DFT results

BaAg2SiTe2Se2 in C2
functional: r2SCAN+rVV10
Si–Se nearest-neighbor distance: 2.28 Å
Si–Te nearest-neighbor distance: 2.51 Å
Ag–Se nearest-neighbor distance: 2.62 Å
Ba–Se nearest-neighbor distance: 3.43 Å